Computed values

monoclinic Hf$_{3}$Ni$_{2}$Si$_{4}$ [C2/m, #12], substitutional germanium on the silicon site (3-fold site), 1 in every 12 substituted | optB88-vdW | density of states within about 0.4 eV of the Fermi energy: 0.382 states/eV per atom
trigonal Sr$_{2}$CN$_{2}$F$_{2}$ [P$\bar{3}$m1, #164], (11$\bar{2}$0) surface plane, thickness t = 4.0 Å | r²SCAN+D4 | calculated E$_{g}$ (direct): 3.639 eV
Bi2In2Te3S3 [Pm] | rev-vdW-DF2 | mixing energy relative to BiInS$_{3}$ and BiInTe$_{3}$ in the R3m structure: 37.88 meV/atom
Ti2CuAl [P3m1], neutral Al vacancy (next to 6 Al, 3 Cu and 3 Ti), 32-atom cell | HISS | density of states within about 0.4 eV of the Fermi energy: 0.600 states/eV per atom
germanium ditelluride, (001) slab, thickness of about 12 Å, with substitution of the outermost Te by Se | r²SCAN | calculated E$_{g}$ (direct): 0.738 eV
monoclinic FeCoSb$_{4}$ [P2/m, #10], (110) surface plane, thickness t = 11.2 Å | GGA-PBEsol | average distance from each atom to its closest neighbor: 2.463 Å | slab thickness d between the centres of the outermost atoms: 9.249 Å | minimum nearest-neighbour distance: 2.425 Å
trigonal KRhTe$_{2}$ [P$\bar{3}$m1, #164] | HSE03+SOC | electron band mass: 0.27 m_e
tetragonal TiCu$_{2}$Ge [P4/mmm, #123], neutral interstitial oxygen, 32-atom host supercell, chemical potentials taken from the elemental phases | GGA-PBEsol | formation energy E$_{f}$: -2.9 eV